[HISS+SOC] Bi2SeO6 (110) surface (Ccce), 5.3 Å thick film (remark: doubtful: it includes the strain energy of another functional's geometry): γ_surf = 0.1 J m⁻²
[DFT (PBEsol)] CoNiAs (Pnma), (010) surface, 3.5 Å film: γ_surf = 1.7 J m⁻²
[HSE06 hybrid DFT] cubic titanium trialuminide (111) surface, 4.6 Å thick film (remark: doubtful: it includes the strain energy of another functional's geometry): γ_surf = 1.3 J m⁻²
[r2SCAN meta-GGA] HfBa2Se4 (100) surface (I4/mmm), 12.8 Å thick film: γ_surf = 0.4 J m⁻²
[DFT (PBEsol)] Al4PAs2Sb (100) surface (I-42m), 11.5 Å thick film: γ_surf = 1.1 J m⁻²
[vdW-DF3-opt1] CuRuYLa (110) surface (F-43m), 12.2 Å thick film (remark: doubtful: it includes the strain energy of another functional's geometry): γ_surf = 1.2 J m⁻²
[r2SCAN meta-GGA] FeHfGe (001) surface (I4/mmm), 19.7 Å thick film: γ_surf = 1.8 J m⁻²
[PBEsol+D3] BaKSb (11-20) surface (P6_3/mmc), 8.9 Å thick film (remark: doubtful: it includes the strain energy of another functional's geometry): γ_surf = 0.6 J m⁻²
[vdW-DF-cx] Ga2Sr2Ge (001) surface (C2/m), 10.5 Å thick film (remark: doubtful: it includes the strain energy of another functional's geometry): γ_surf = 0.8 J m⁻²
[vdW-DF2] Al2CuAu6 (001) surface (Fmmm), 6.2 Å thick film (remark: doubtful: it includes the strain energy of another functional's geometry): γ_surf = 0.6 J m⁻²
[DFT (PBEsol)] Sn3Au3Sr (010) surface (Pmmn), 11.2 Å thick film: γ_surf = 0.8 J m⁻²
[SevenNet-l3i5 (machine-learned potential)] Ti3SiO (110) surface (Cmcm), 9.0 Å thick film: γ_surf = 1.6 J m⁻²
[TM] Hg3Y (10-10) surface (P6_3/mmc), 11.3 Å thick film (remark: doubtful: it includes the strain energy of another functional's geometry): γ_surf = 1.1 J m⁻²
[DFT (PBEsol)] MgHg2Se3 (Imm2), (100) surface, 8.6 Å film: γ_surf = 0.3 J m⁻²
[SevenNet-0 (machine-learned potential)] CoTi4Ge3 (101) surface (I4/mcm), 6.6 Å thick film: γ_surf = 1.7 J m⁻²
[LDA+U] WMnBaO6 (11-20) surface (P312), 7.6 Å thick film (remark: doubtful: it includes the strain energy of another functional's geometry): γ_surf = 1.2 J m⁻²
[TM] tetragonal Na3SbS4 (P-421c), (100) surface, 10.6 Å film (remark: doubtful: it includes the strain energy of another functional's geometry): γ_surf = 0.3 J m⁻²
[DFT (PBEsol)] ZrTi2CrN4 (11-20) surface (R3m), 4.6 Å thick film: γ_surf = 2.8 J m⁻²
[DFT (PBEsol)] CoSi (cobalt monosilicide) (P2_1/c), (001) facet, 9.0 Å thick film: γ_surf = 2.1 J m⁻²
[PET-OMat-S (machine-learned potential)] Cu2Pd2Ba3 (010) surface (C2/m), 4.4 Å thick film: γ_surf = 0.5 J m⁻²
[DFT-LDA] AlSc2Y (110) surface (P4mm), 11.7 Å thick film (remark: doubtful: it includes the strain energy of another functional's geometry): γ_surf = 1.2 J m⁻²
[PET-OMat-S (machine-learned potential)] ReFeP (Pnma), (010) surface, 3.7 Å film: γ_surf = 2.2 J m⁻²
[r2SCAN meta-GGA] MnCo4 (I4/m), (110) surface, 11.6 Å film: γ_surf = 2.5 J m⁻²
[optPBE-vdW] Ga2Ba3 (110) surface (C2/c), 6.1 Å thick film (remark: doubtful: it includes the strain energy of another functional's geometry): γ_surf = 0.4 J m⁻²